{"compound": "K2RbLaI6", "space_group": "R3", "method": "r²SCAN0", "theoretical E_gap [eV]": 5.77}
{"compound": "KZnAs", "space_group": "P-6m2", "method": "HSE06", "theoretical E_gap [eV]": 0.99}
{"compound": "MgCN2", "space_group": "P63/mmc", "system": "at 3 GPa", "method": "HSE06", "theoretical E_gap [eV]": 4.90}
{"compound": "LaHf2Zn3In6", "space_group": "C2/m", "method": "HSE06", "theoretical E_gap [eV]": 0.00}
{"compound": "β-Ge3N4", "space_group": "P63/m", "system": "applied [1-100]–[11-20] shear of +1.2%", "method": "CAM-B3LYP", "theoretical E_gap [eV]": 6.97}
{"compound": "CsRbGeCl4", "space_group": "I4mm", "system": "uniaxial [110] strain of +2%", "method": "TASK", "theoretical E_gap [eV]": 2.24}
{"compound": "ZrV2S2Se4", "space_group": "C2", "method": "HISS", "theoretical E_gap [eV]": 0.00}
{"compound": "Ba2SrZn", "space_group": "P4mm", "method": "r2SCAN", "theoretical E_gap [eV]": 0.00}
{"compound": "Ca2Cd3Se4Te", "space_group": "Cm", "method": "HSE06", "theoretical E_gap [eV]": 1.39}
{"compound": "MoPd2Ir", "space_group": "Cmcm", "method": "r²SCAN+SOC", "theoretical E_gap [eV]": 0.00}
{"compound": "SrMgZnGa2", "space_group": "I-4m2", "system": "+0.75% biaxial strain parallel to (110)", "method": "rev-vdW-DF2", "theoretical E_gap [eV]": 0.00}
{"compound": "LiGaSnS4", "space_group": "I-4", "method": "RS-DDH", "theoretical E_gap [eV]": 3.75}
{"compound": "XeBr2", "space_group": "I4/mmm", "method": "HSE06+D3", "theoretical E_gap [eV]": 3.42}
{"compound": "K2MoCl4Br2", "space_group": "I4/mmm", "method": "PBEsol", "theoretical E_gap [eV]": 0.00}
{"compound": "NiGe", "space_group": "P6/mmm", "method": "HSE06", "theoretical E_gap [eV]": 0.00}
{"compound": "Ca2In2I3Cl3", "space_group": "Cm", "method": "HSE06", "theoretical E_gap [eV]": 3.61}
{"compound": "Mg2Cd2HgTe5", "space_group": "Imm2", "system": "-1.6% biaxial strain in the (100) plane", "method": "HSE06", "theoretical E_gap [eV]": 1.77}
{"compound": "MnTiF6", "space_group": "R-3", "method": "HSE06", "theoretical E_gap [eV]": 3.98}
{"compound": "AlO", "space_group": "Immm", "system": "on the lattice of GaO", "method": "DD-r²SCANH", "theoretical E_gap [eV]": 4.13}
{"compound": "V2Ru3Cu", "space_group": "P4/mmm", "method": "HSE06", "theoretical E_gap [eV]": 0.00}
{"compound": "YTeCl", "space_group": "P4/nmm", "method": "HSE06", "theoretical E_gap [eV]": 1.25}
{"compound": "Rb2ZnI3Cl", "space_group": "Immm", "method": "PBEsol", "theoretical E_gap [eV]": 1.63}
{"compound": "Ag2B2TeS2Se", "space_group": "C2", "system": "+1.2% biaxial strain parallel to (001)", "method": "HSE06", "theoretical E_gap [eV]": 2.00}
{"compound": "WNi4Cu", "space_group": "F-43m", "method": "HSE06", "theoretical E_gap [eV]": 0.00}